With DFT (r2SCAN), we obtain for Ca<sub>4</sub>Al<sub>4</sub>Si<sub>4</sub>H<sub>3</sub> in #156 an enthalpy of formation of -0.46 eV atom⁻¹.
With DFT (r2SCAN), we obtain for TlAsTe<sub>2</sub> in #166 an enthalpy of formation of -0.12 eV atom⁻¹.
With vdW-DF-cx, we obtain for Mg<sub>2</sub>SnCl<sub>6</sub> (magnesium tin chloride) in #162 an enthalpy of formation of -1.71 eV atom⁻¹.
With DFT-PBEsol, we obtain for KNaB<sub>2</sub>O<sub>4</sub> in #146 an enthalpy of formation of -2.29 eV atom⁻¹.
Calculations on Mo<sub>2</sub>CH in #194 with DFT (r2SCAN) yield an enthalpy of formation of -0.08 eV atom⁻¹.
Calculations on the barium gold indium nitride Ba6AuInN2 in #11 with DFT (r2SCAN) yield an enthalpy of formation of -0.62 eV atom⁻¹.
With DFT-PBE, we obtain for intermetallic Li<sub>2</sub>Pd<sub>2</sub>Sn in #166 an enthalpy of formation of -0.56 eV atom⁻¹.
With DFT (r2SCAN), we obtain for NaBC in #194 an enthalpy of formation of -0.12 eV atom⁻¹.
With DFT-PBE, we obtain for NaLiSe (sodium lithium selenide) in #62 an enthalpy of formation of -1.18 eV atom⁻¹.
With DFT (r2SCAN), we obtain for LaNiSb<sub>2</sub> (lanthanum nickel antimonide) in #129 an enthalpy of formation of -0.85 eV atom⁻¹.
With DFT (r2SCAN), we obtain for PdGeS in #61 an enthalpy of formation of -0.47 eV atom⁻¹.
With r²SCAN+rVV10, we obtain for SrAg<sub>2</sub>PbSe<sub>4</sub> (strontium silver lead selenide) in #23 an enthalpy of formation of -0.69 eV atom⁻¹.